DFT results

| compound | symmetry | case | theory | result | experiment |
|---|---|---|---|---|---|
| lanthanum hexaboride (LaB<sub>6</sub>) | Pm-3m | at the lattice parameters of YB<sub>6</sub> | WC | DOS near E<sub>F</sub> (about ±0.2 eV) 0.123 states/eV per atom | - |
| WMo<sub>3</sub>N<sub>4</sub> | P2/m | [010] axis strained uniaxially by +2% | BLYP | DOS near E<sub>F</sub> (about ±0.2 eV) 0.445 states/eV per atom | - |
| Co2Pd2Si3Ge | Pm | - | DFT-PBE | DOS near E<sub>F</sub> (about ±0.2 eV) 0.365 states/eV per atom | - |
| elemental silver (Ag) | R-3m | at a pressure of 4 GPa | DFT (LDA) | DOS near E<sub>F</sub> (about ±0.2 eV) 0.279 states/eV per atom; Fermi-surface average of v<sub>F</sub> 12.90 10⁵ m/s | - |
| Zr5CN4 | R-3m | +1.6% biaxial strain in the (10-10) plane, other dimensions held | DFT-PBEsol | DOS near E<sub>F</sub> (about ±0.2 eV) 0.336 states/eV per atom; energy difference ΔE with respect to the unstrained lattice 11.16 meV atom⁻¹; mean in-plane normal stress in the tension-positive convention 9.121 GPa | - |
| Mg<sub>6</sub>As<sub>3</sub>Bi | R-3m | under biaxial strain of +0.75% in the (0001) plane | DFT-PBE | DOS near E<sub>F</sub> (about ±0.2 eV) 0.210 states/eV per atom | - |
| Na<sub>3</sub>Hg | Fm-3m | - | rVV10 | DOS near E<sub>F</sub> (about ±0.2 eV) 0.409 states/eV per atom; Fermi-surface average of v<sub>F</sub> 8.099 10⁵ m/s | - |
| γ-nickel | - | - | DFT-PBEsol | DOS near E<sub>F</sub> (about ±0.2 eV) 1.648 states/eV per atom; Fermi-surface average of v<sub>F</sub> 2.857 10⁵ m/s; spin polarisation in the vicinity of the Fermi level -79.51 %; Voigt–Reuss–Hill shear modulus 107.8 GPa; E<sub>Hill</sub> 279.3 GPa; c<sub>11</sub> 316.4 GPa | shear modulus 80 GPa, Young's modulus 215 GPa (fcc), C11 246.5 GPa (single crystal, 293 K, adiabatic) |
| Ag<sub>3</sub>Cu<sub>2</sub>NiSn<sub>2</sub> | Amm2 | (010)-plane biaxial strain: -2.25%, cell clamped out of plane | DFT-r2SCAN | DOS near E<sub>F</sub> (about ±0.2 eV) 0.376 states/eV per atom | - |
| CoAg<sub>2</sub>Cu<sub>5</sub> | P3m1 | [1-100] axis strained uniaxially by -2.25% | WC | DOS near E<sub>F</sub> (about ±0.2 eV) 0.488 states/eV per atom; spin polarisation in the vicinity of the Fermi level -37.49 %; largest atomic spin magnetic moment 1.672 Bohr magnetons; energy difference ΔE with respect to the unstrained lattice 3.303 meV atom⁻¹; applied uniaxial stress (σ > 0 for tension) -3.823 GPa | - |
| PtAgSn<sub>2</sub> | P-3m1 | at the lattice parameters of PtCuSn<sub>2</sub> | DFT-r2SCAN | DOS near E<sub>F</sub> (about ±0.2 eV) 0.377 states/eV per atom; Fermi-surface average of v<sub>F</sub> 8.853 10⁵ m/s | - |
| ScZrPd<sub>4</sub> | F-43m | - | DFT-PBEsol | DOS near E<sub>F</sub> (about ±0.2 eV) 0.834 states/eV per atom | - |
| LuWAs<sub>3</sub> | R-3c | - | DFT-PBE | DOS near E<sub>F</sub> (about ±0.2 eV) 0.620 states/eV per atom | - |
| AgNiIn<sub>2</sub> | Pmm2 | at a pressure of 16 GPa | DFT-r2SCAN | DOS near E<sub>F</sub> (about ±0.2 eV) 0.344 states/eV per atom; Fermi-surface average of v<sub>F</sub> 7.937 10⁵ m/s | - |
| half-Heusler MgAuSn | - | at a pressure of 1.5 GPa | PBE+D3(BJ) | DOS near E<sub>F</sub> (about ±0.2 eV) 0.321 states/eV per atom; Fermi-surface average of v<sub>F</sub> 10.73 10⁵ m/s | - |
| Zn7Cu3 | C2 | - | revPBE | DOS near E<sub>F</sub> (about ±0.2 eV) 0.248 states/eV per atom | - |
| Ti<sub>4</sub>CoAlN<sub>2</sub> | P-6m2 | - | DFT (LDA) | DOS near E<sub>F</sub> (about ±0.2 eV) 0.743 states/eV per atom | - |
| NbW2Mo3 | C2/m | +1.6% biaxial strain in the (001) plane, other dimensions held | DFT (LDA) | DOS near E<sub>F</sub> (about ±0.2 eV) 0.496 states/eV per atom; mean in-plane normal stress in the tension-positive convention 10.01 GPa | - |
| B2 nickel monoaluminide | Pm-3m | at the lattice parameters of RuAl | WC+SOC | DOS near E<sub>F</sub> (about ±0.2 eV) 0.452 states/eV per atom; largest atomic spin magnetic moment 0.000 Bohr magnetons | - |
| CdHfO2Se | P4/mmm | - | LAK | DOS near E<sub>F</sub> (about ±0.2 eV) 0.157 states/eV per atom | - |
| Zr<sub>4</sub>Al<sub>2</sub>CN | P-3m1 | - | rev-vdW-DF2 | DOS near E<sub>F</sub> (about ±0.2 eV) 0.400 states/eV per atom | - |
| Sn<sub>3</sub>Ge<sub>2</sub>C | P3m1 | under biaxial strain of -3.6% in the (0001) plane | optB88-vdW | DOS near E<sub>F</sub> (about ±0.2 eV) 0.296 states/eV per atom; energy difference ΔE with respect to the unstrained lattice 25.46 meV atom⁻¹; mean in-plane normal stress in the tension-positive convention -4.919 GPa | - |
| Zr2Fe | I4/mcm | - | DFT-r2SCAN | DOS near E<sub>F</sub> (about ±0.2 eV) 0.871 states/eV per atom | - |
| Cr2PtSe2Te4 | P3m1 | +3% biaxial strain in the (0001) plane | revPBE | DOS near E<sub>F</sub> (about ±0.2 eV) 0.455 states/eV per atom; spin polarisation in the vicinity of the Fermi level 34.33 %; largest atomic spin magnetic moment 2.768 Bohr magnetons | - |